CaS3O10 (space group No. 14), free holes by r2SCAN + spin-orbit coupling (remark: The holes are so heavy that they may hop rather than move in bands, which the calculation assumes) → 600 K Seebeck coefficient when doped to 1e+18 carriers per cubic centimeter 758 μV/K, 600 K Seebeck coefficient when doped to 1e+19 carriers per cubic centimeter 560 μV/K, 600 K Seebeck coefficient when doped to 1e+20 carriers per cubic centimeter 361 μV/K, 600 K Seebeck coefficient when doped to 1e+21 carriers per cubic centimeter 159 μV/K
HfSiO4 (space group I41/amd), electrons by HSE06 + spin-orbit coupling → 600 K Seebeck coefficient when doped to 1e+18 carriers per cubic centimeter -819 μV/K, 600 K Seebeck coefficient when doped to 1e+19 carriers per cubic centimeter -620 μV/K, 600 K Seebeck coefficient when doped to 1e+20 carriers per cubic centimeter -422 μV/K, 600 K Seebeck coefficient when doped to 1e+21 carriers per cubic centimeter -222 μV/K
langasite-type La3Zn3Ge2SbO14, electron transport by r2SCAN + spin-orbit coupling → 600 K Seebeck coefficient when doped to 1e+18 carriers per cubic centimeter -486 μV/K, 600 K Seebeck coefficient when doped to 1e+19 carriers per cubic centimeter -290 μV/K, 600 K Seebeck coefficient when doped to 1e+20 carriers per cubic centimeter -119 μV/K
YAgSe2 (space group No. 19), electron transport by HSE06 + spin-orbit coupling → 600 K Seebeck coefficient when doped to 1e+18 carriers per cubic centimeter -642 μV/K, 600 K Seebeck coefficient when doped to 1e+19 carriers per cubic centimeter -444 μV/K, 600 K Seebeck coefficient when doped to 1e+20 carriers per cubic centimeter -251 μV/K, 600 K Seebeck coefficient when doped to 1e+21 carriers per cubic centimeter -95 μV/K
lanthanum lutetium oxide (space group No. 148), free holes by HSE06 + spin-orbit coupling → 600 K Seebeck coefficient when doped to 1e+18 carriers per cubic centimeter 776 μV/K, 600 K Seebeck coefficient when doped to 1e+19 carriers per cubic centimeter 577 μV/K, 600 K Seebeck coefficient when doped to 1e+20 carriers per cubic centimeter 380 μV/K, 600 K Seebeck coefficient when doped to 1e+21 carriers per cubic centimeter 185 μV/K
Tb2O2Te (space group I4/mmm), electrons by r2SCAN + spin-orbit coupling → 600 K Seebeck coefficient when doped to 1e+18 carriers per cubic centimeter -702 μV/K, 600 K Seebeck coefficient when doped to 1e+19 carriers per cubic centimeter -504 μV/K, 600 K Seebeck coefficient when doped to 1e+20 carriers per cubic centimeter -305 μV/K, 600 K Seebeck coefficient when doped to 1e+21 carriers per cubic centimeter -106 μV/K
CdIn4As4Se (space group No. 160), free holes by r2SCAN + spin-orbit coupling (remark: The undoped crystal's own electrons and holes change the coefficient by 10 μV/K or more up to 10¹⁸ per cm³ at 300 K, up to 10¹⁹ at 600 K and up to 10²⁰ at 900 K, and the second set's often at heavier doping and lower temperature too. Those values, of which some even have their sign reversed, hang on the gap, and on giving electrons and holes the same relaxation time. r2SCAN usually makes a gap too narrow. HSE06 gives these bands a gap of 0.35 eV) → 600 K Seebeck coefficient when doped to 1e+18 carriers per cubic centimeter -84 μV/K, 600 K Seebeck coefficient when doped to 1e+19 carriers per cubic centimeter 160 μV/K, 600 K Seebeck coefficient when doped to 1e+20 carriers per cubic centimeter 144 μV/K, 600 K Seebeck coefficient when doped to 1e+21 carriers per cubic centimeter 70 μV/K
magnesium cyanamide (space group No. 166), free holes by r2SCAN + spin-orbit coupling → 600 K Seebeck coefficient when doped to 1e+18 carriers per cubic centimeter 737 μV/K, 600 K Seebeck coefficient when doped to 1e+19 carriers per cubic centimeter 539 μV/K, 600 K Seebeck coefficient when doped to 1e+20 carriers per cubic centimeter 342 μV/K, 600 K Seebeck coefficient when doped to 1e+21 carriers per cubic centimeter 160 μV/K
Ba4AgAuO6 (space group No. 63), free holes by r2SCAN + spin-orbit coupling → 600 K Seebeck coefficient when doped to 1e+18 carriers per cubic centimeter 648 μV/K, 600 K Seebeck coefficient when doped to 1e+19 carriers per cubic centimeter 450 μV/K, 600 K Seebeck coefficient when doped to 1e+20 carriers per cubic centimeter 257 μV/K, 600 K Seebeck coefficient when doped to 1e+21 carriers per cubic centimeter 91 μV/K
chalcopyrite MgSiP2 (space group I-42d), electrons by r2SCAN + spin-orbit coupling → 600 K Seebeck coefficient when doped to 1e+18 carriers per cubic centimeter -453 μV/K, 600 K Seebeck coefficient when doped to 1e+19 carriers per cubic centimeter -260 μV/K, 600 K Seebeck coefficient when doped to 1e+20 carriers per cubic centimeter -106 μV/K
PdSnS (space group No. 29), electron transport by HSE06 + spin-orbit coupling → 600 K Seebeck coefficient when doped to 1e+18 carriers per cubic centimeter -194 μV/K, 600 K Seebeck coefficient when doped to 1e+19 carriers per cubic centimeter -317 μV/K, 600 K Seebeck coefficient when doped to 1e+20 carriers per cubic centimeter -177 μV/K, 600 K Seebeck coefficient when doped to 1e+21 carriers per cubic centimeter -63 μV/K
Cd2Sn2Sb3P (space group No. 5), electron transport by HSE06 + spin-orbit coupling → 600 K Seebeck coefficient when doped to 1e+18 carriers per cubic centimeter -175 μV/K, 600 K Seebeck coefficient when doped to 1e+19 carriers per cubic centimeter -84 μV/K
ZnPdTeO6 (space group P-31c), holes by HSE06 + spin-orbit coupling → 600 K Seebeck coefficient when doped to 1e+18 carriers per cubic centimeter 829 μV/K, 600 K Seebeck coefficient when doped to 1e+19 carriers per cubic centimeter 631 μV/K, 600 K Seebeck coefficient when doped to 1e+20 carriers per cubic centimeter 432 μV/K, 600 K Seebeck coefficient when doped to 1e+21 carriers per cubic centimeter 233 μV/K
Mg3HgTe4 (space group P-43m), holes by r2SCAN + spin-orbit coupling → 600 K Seebeck coefficient when doped to 1e+18 carriers per cubic centimeter 623 μV/K, 600 K Seebeck coefficient when doped to 1e+19 carriers per cubic centimeter 425 μV/K, 600 K Seebeck coefficient when doped to 1e+20 carriers per cubic centimeter 234 μV/K, 600 K Seebeck coefficient when doped to 1e+21 carriers per cubic centimeter 91 μV/K
Ge2OF4 (space group No. 9), electron transport by HSE06 + spin-orbit coupling → 600 K Seebeck coefficient when doped to 1e+18 carriers per cubic centimeter -667 μV/K, 600 K Seebeck coefficient when doped to 1e+19 carriers per cubic centimeter -469 μV/K, 600 K Seebeck coefficient when doped to 1e+20 carriers per cubic centimeter -272 μV/K, 600 K Seebeck coefficient when doped to 1e+21 carriers per cubic centimeter -93 μV/K
Ca2ZnAsN (space group No. 11), free holes by HSE06 + spin-orbit coupling → 600 K Seebeck coefficient when doped to 1e+18 carriers per cubic centimeter 511 μV/K, 600 K Seebeck coefficient when doped to 1e+19 carriers per cubic centimeter 316 μV/K, 600 K Seebeck coefficient when doped to 1e+20 carriers per cubic centimeter 146 μV/K, 600 K Seebeck coefficient when doped to 1e+21 carriers per cubic centimeter 40 μV/K
WMoSe3S (space group No. 187), free holes by r2SCAN + spin-orbit coupling (remark: The undoped crystal's own electrons and holes change the coefficient by 10 μV/K or more up to 10¹⁸ per cm³ at 600 K and up to 10¹⁹ at 900 K, and the second set's often at heavier doping and lower temperature too. Those values, of which some even have their sign reversed, hang on the gap, and on giving electrons and holes the same relaxation time. r2SCAN usually makes a gap too narrow. HSE06 gives these bands a gap of 0.79 eV) → 600 K Seebeck coefficient when doped to 1e+18 carriers per cubic centimeter 483 μV/K, 600 K Seebeck coefficient when doped to 1e+19 carriers per cubic centimeter 363 μV/K, 600 K Seebeck coefficient when doped to 1e+20 carriers per cubic centimeter 184 μV/K, 600 K Seebeck coefficient when doped to 1e+21 carriers per cubic centimeter 72 μV/K
SmMgTl (space group P-62m), holes by r2SCAN + spin-orbit coupling (remark: The undoped crystal's own electrons and holes change the coefficient by 10 μV/K or more up to 10²⁰ per cm³ at 300 K, up to 10²⁰ at 600 K and up to 10²¹ at 900 K, and the second set's often at heavier doping and lower temperature too. Those values, of which some even have their sign reversed, hang on the overlap, and on giving electrons and holes the same relaxation time. r2SCAN can close a real gap. In the DFT code and without spin-orbit coupling, HSE06 gives these bands no gap) → 600 K Seebeck coefficient when doped to 1e+18 carriers per cubic centimeter -35 μV/K, 600 K Seebeck coefficient when doped to 1e+19 carriers per cubic centimeter -34 μV/K, 600 K Seebeck coefficient when doped to 1e+20 carriers per cubic centimeter -16 μV/K, 600 K Seebeck coefficient when doped to 1e+21 carriers per cubic centimeter 54 μV/K
RbAgF3 (space group No. 140), electron transport by HSE06 + spin-orbit coupling → 600 K Seebeck coefficient when doped to 1e+18 carriers per cubic centimeter -10 μV/K, 600 K Seebeck coefficient when doped to 1e+19 carriers per cubic centimeter -10 μV/K, 600 K Seebeck coefficient when doped to 1e+20 carriers per cubic centimeter -10 μV/K, 600 K Seebeck coefficient when doped to 1e+21 carriers per cubic centimeter -5 μV/K
zinc germanium nitride (space group No. 14), free holes by r2SCAN + spin-orbit coupling → 600 K Seebeck coefficient when doped to 1e+18 carriers per cubic centimeter 720 μV/K, 600 K Seebeck coefficient when doped to 1e+19 carriers per cubic centimeter 521 μV/K, 600 K Seebeck coefficient when doped to 1e+20 carriers per cubic centimeter 325 μV/K, 600 K Seebeck coefficient when doped to 1e+21 carriers per cubic centimeter 146 μV/K
Ag2InGaTe4 (space group No. 82), electron transport by HSE06 + spin-orbit coupling → 600 K Seebeck coefficient when doped to 1e+18 carriers per cubic centimeter -285 μV/K, 600 K Seebeck coefficient when doped to 1e+19 carriers per cubic centimeter -120 μV/K, 600 K Seebeck coefficient when doped to 1e+20 carriers per cubic centimeter -54 μV/K
rhodium(III) bromide (space group No. 12), free holes by r2SCAN + spin-orbit coupling (remark: The undoped crystal's own electrons and holes change the coefficient by 10 μV/K or more up to 10¹⁸ per cm³ at 900 K, and the second set's often at heavier doping and lower temperature too. Those values hang on the gap, and on giving electrons and holes the same relaxation time. r2SCAN usually makes a gap too narrow. HSE06 gives these bands a gap of 2.49 eV) → 600 K Seebeck coefficient when doped to 1e+18 carriers per cubic centimeter 762 μV/K, 600 K Seebeck coefficient when doped to 1e+19 carriers per cubic centimeter 564 μV/K, 600 K Seebeck coefficient when doped to 1e+20 carriers per cubic centimeter 366 μV/K, 600 K Seebeck coefficient when doped to 1e+21 carriers per cubic centimeter 175 μV/K
Y3SbO7 (space group No. 63), electron transport by r2SCAN + spin-orbit coupling → 600 K Seebeck coefficient when doped to 1e+18 carriers per cubic centimeter -515 μV/K, 600 K Seebeck coefficient when doped to 1e+19 carriers per cubic centimeter -319 μV/K, 600 K Seebeck coefficient when doped to 1e+20 carriers per cubic centimeter -142 μV/K, 600 K Seebeck coefficient when doped to 1e+21 carriers per cubic centimeter -40 μV/K
HgGeSe (space group No. 156), free holes by r2SCAN + spin-orbit coupling (remark: The undoped crystal's own electrons and holes change the coefficient by 10 μV/K or more up to 10¹⁹ per cm³ at 300 K, up to 10²⁰ at 600 K and up to 10²⁰ at 900 K, and the second set's often at heavier doping and lower temperature too. Those values, of which some even have their sign reversed, hang on the gap, and on giving electrons and holes the same relaxation time. r2SCAN usually makes a gap too narrow. HSE06 gives these bands a gap of 0.20 eV) → 600 K Seebeck coefficient when doped to 1e+18 carriers per cubic centimeter -35 μV/K, 600 K Seebeck coefficient when doped to 1e+19 carriers per cubic centimeter 27 μV/K, 600 K Seebeck coefficient when doped to 1e+20 carriers per cubic centimeter 142 μV/K, 600 K Seebeck coefficient when doped to 1e+21 carriers per cubic centimeter 40 μV/K